the aqueous ligand exchange [AuBr(H₂O)₃]²⁺ + Br⁻ → [AuBr₂(H₂O)₂]⁺ + H₂O was studied in DLPNO-CCSD(T)/CBS//B3LYP-D4 plus ωB97M-V/SMD solvation with no outer waters (remark: the same calculation in ωB97M-V/SMD missed its lab check; the method's mean absolute error on like measurements is 9.5 log units), where its log10 of the binding constant at 25 °C equals 28.6. The reaction Si-H* + PCl3 → Si-Cl* + PHCl2 on H-passivated Si(100)-2×1 with each dimer atom bonded to one H (lateral cell area 1.18 nm², under 10 Pa of gas) was studied in transition-state theory on r²SCAN+rVV10 (remark: this method missed its lab check on sticking probabilities), where its log10 of the net rate per site in s⁻¹, ignoring competing reactions (150 °C) equals -11.1, its log10 of the net rate per site in s⁻¹, ignoring competing reactions (250 °C) equals -8.9, its log10 of the net rate per site in s⁻¹, ignoring competing reactions (350 °C) equals -7.3 and its log10 of the net rate per site in s⁻¹, ignoring competing reactions (450 °C) equals -6.2. Within r²SCAN+rVV10, polar orthorhombic (Pca21) HfO2 with Sc on 12.5% of the cation sites and Ta on 12.5% of the cation sites (stress-free, one quasi-random Hf24Sc4Ta4O64 cell, uniform polarization reversal through the tetragonal structure) (remark: not checked against measurements; the tetragonal structure is distorted) is found to have a switching barrier of 83.6 meV per formula unit, an energy of the reversed state relative to the start, with the dopants left in place of -0.6 meV per formula unit and a spontaneous polarization (half the charge switched along c) of 54.8 μC/cm². Within PBEsol, P7 Pd9 Zr5 (space group Amm2) (r²SCAN geometry, a < c < b setting) is found to have a ballistic conductance per area (across the (001) plane) of 0.152 ×10¹⁵ S/m², a ballistic conductance per area (across the (100) plane) of 0.129 ×10¹⁵ S/m², a ballistic conductance per area (across the (010) plane) of 0.0958 ×10¹⁵ S/m², a ballistic conductance per area (across the (110) plane) of 0.129 ×10¹⁵ S/m², a ballistic conductance per area (across the (101) plane) of 0.146 ×10¹⁵ S/m² and a ballistic conductance per area (across the (011) plane) of 0.150 ×10¹⁵ S/m².